BaNaH3 (Pnma) was studied in HSE06 hybrid DFT, where its magnetization M equals 0.0 μB per atom.
the ZnPt2Ti (110) surface (Fm-3m) was studied in r2SCAN meta-GGA, where its workfunction equals 4.6 eV.
B2O3NH3 (P21) was studied in HSE06+D3, where its V/N equals 9 Å³ per atom.
the Sc2BiO2 (103) surface (I4/mmm) was studied in r2SCAN meta-GGA, where its workfunction equals 3.8 eV.